Calculated properties

RPBE ΔSCF on r2SCAN+rVV10 geometries predicts that a surface Ir atom (bonded to 9 Ir, and to W of the adsorbate; 0.3 Å above the adsorbate-free surface's top heavy atom) beside intact adsorbed WCl6 on bare Ir(111) (coverage 0.98 per nm²) (remark: its lab check passed, but had no case like this; at best metastable, as a reacted form is lower) has an Ir 4f7/2 binding energy (referenced to the Fermi level, calibrated to one measured line) of 60.76 eV and an Ir 4f7/2 BE shift from the substrate signal of -0.05 eV.